r²SCAN run on β-O9P2Zr2, T = 600 K finished: κ_lat = 2.9 W/(m·K), lattice thermal conductivity κl in the absence of isotopic disorder = 2.9 W/(m·K), polycrystalline lattice thermal conductivity (100 nm grain size) = 2.5 W/(m·K), phonon thermal diffusivity = 1.1 mm²/s, CV/V = 2.70 MJ/(m³ K), heat-capacity-weighted mean anharmonic linewidth relative to frequency (%) = 4.6
r²SCAN run on MgSnN2 in I-42d, at 600 K finished: κ_lat = 23 W/(m·K), lattice thermal conductivity κl in the absence of isotopic disorder = 24 W/(m·K), polycrystalline lattice thermal conductivity (100 nm grain size) = 11 W/(m·K), phonon thermal diffusivity = 8.4 mm²/s, CV/V = 2.72 MJ/(m³ K), heat-capacity-weighted mean anharmonic linewidth relative to frequency (%) = 0.90
r²SCAN run on CsIn5S8 in C2/m, at 300 K finished: phonon thermal conductivity along the a axis = 0.58 W/(m·K), lattice thermal conductivity κl in the b direction = 1.1 W/(m·K), lattice thermal conductivity along [001] = 0.57 W/(m·K)
r²SCAN run on Be2H2PRb in Cmcm, T = 600 K finished: κ_lat = 2.6 W/(m·K), lattice thermal conductivity κl in the absence of isotopic disorder = 2.6 W/(m·K), polycrystalline lattice thermal conductivity (100 nm grain size) = 2.3 W/(m·K), phonon thermal diffusivity = 1.3 mm²/s, CV/V = 2.06 MJ/(m³ K), heat-capacity-weighted mean anharmonic linewidth relative to frequency (%) = 6.3
r²SCAN+U run on La2NiO6Sn in P2_1/c, T = 600 K finished: κ_lat = 2.4 W/(m·K), lattice thermal conductivity κl in the absence of isotopic disorder = 2.4 W/(m·K), polycrystalline lattice thermal conductivity (100 nm grain size) = 2.0 W/(m·K), phonon thermal diffusivity = 0.81 mm²/s, CV/V = 3.02 MJ/(m³ K), heat-capacity-weighted mean anharmonic linewidth relative to frequency (%) = 5.9
r²SCAN+U run on O7P2V in P2_1, T = 300 K finished: κ_lat = 3.3 W/(m·K), lattice thermal conductivity κl in the absence of isotopic disorder = 3.3 W/(m·K), polycrystalline lattice thermal conductivity (100 nm grain size) = 2.7 W/(m·K), phonon thermal diffusivity = 1.6 mm²/s, CV/V = 2.05 MJ/(m³ K), heat-capacity-weighted mean anharmonic linewidth relative to frequency (%) = 1.8
r²SCAN run on Eu2O7Sn2 in Fd-3m, T = 600 K finished: κ_lat = 3.9 W/(m·K), lattice thermal conductivity κl in the absence of isotopic disorder = 3.9 W/(m·K), polycrystalline lattice thermal conductivity (100 nm grain size) = 2.6 W/(m·K), phonon thermal diffusivity = 1.3 mm²/s, CV/V = 2.94 MJ/(m³ K), heat-capacity-weighted mean anharmonic linewidth relative to frequency (%) = 4.2
r²SCAN run on LaO4Sb in P2_1/c, T = 300 K finished: phonon thermal conductivity along the a axis = 3.0 W/(m·K), lattice thermal conductivity κl in the b direction = 2.8 W/(m·K), lattice thermal conductivity along [001] = 2.4 W/(m·K)